EAM (force field) gives the (11-20) surface of NiAgCu4Al2 (R3m) (4.1 Å film) a specific surface energy of 1.3 J m-2.
MACE-MPA-0 (machine-learned potential) predicts that the (11-20) surface of Sc2InS (R3m) (8.8 Å film) has a specific surface energy of 1.0 J m-2.
HSE06 gives the (010) face of CaBiO2Cl (P21/m) (8.2 Å thin film) a specific surface energy of 0.5 J m-2.
LDA predicts that the (100) face of CaPdNiP2 (I-4m2) (6.0 Å thin film) (remark: doubtful: it includes the strain energy of another functional's geometry) has a specific surface energy of 1.3 J m-2.
PET-OMat-S (machine-learned potential) predicts that the (010) face of In3GaPAs3 (Cm) (4.2 Å thin film) has a specific surface energy of 0.4 J m-2.
r2SCAN gives the (010) face of In2AlBSb4 (Cm) (10.7 Å thin film) a specific surface energy of 0.3 J m-2.
r2SCAN predicts that the (100) surface of RuB (I41md) (8.5 Å film) has a specific surface energy of 3.2 J m-2.
SG4 predicts that the (11-20) face of Ta2W3Mo4 (P-3m1) (8.9 Å thin film) (remark: doubtful: it includes the strain energy of another functional's geometry) has a specific surface energy of 3.4 J m-2.